Simulation summary

Q: What does rev-vdW-DF2 give for the reaction cyclo[CH(SiH3)CHCHCHCH]* → (Cp)* + SiH3* on Si-terminated Mo5Si3(110) (remark: not checked against measurements)?
A: The reaction energy (each species adsorbed separately) is -0.35 eV.

Q: What does optB88-vdW//rev-vdW-DF2 give for Si3H8* dissociation to SiH3SiH2SiH2* + H* on the (111) face of Si-terminated CoSi2 carrying 6.3 CH2CHCH2 per nm² (A = 1.12 nm²) (remark: the same calculation in rev-vdW-DF2 missed its lab check on clean surfaces' barriers; the surface itself rearranges; the layer rearranges into a higher form than its reference, and a lower one may exist; an adsorbed state may be short-lived; the barrier may be too high, as the path starts above the reactants' lowest state; the search may have missed a lower arrangement of the layer; a lower path may have been missed; only an estimate, as no saddle converged)?
A: The reverse activation barrier from the separately adsorbed products is 0.32 eV.

Task: estimate the r2SCAN+rVV10 result for the etch step (*N)2SiF2 + H(g) → (*N)SiF2• + *NH (H• breaking the Si-N back bond, from the N side; once the site has reacted with 1 HF; the site also has a dative bond to *NH2) on β-Si3N4(0001) with a NH2 coverage of 6.0 nm⁻² and a NH coverage of 6.0 nm⁻² (cell area 1.50 nm²) (remark: not checked against measurements).
Answer: adsorption energy before reaction (negative if bound) -0.16 eV

Task: estimate the rev-vdW-DF2 result for Nb substituted for a single top-layer Si atom at the Ru/Si-terminated (110) face of CsCl-structured RuSi (remark: this method missed its lab check on pure metals).
Answer: substitution energy (Nb taken from solid Nb, Si returned to solid Si) 0.52 eV and segregation energy (from the like site 4.2 Å deep, negative if this site is favored) -0.03 eV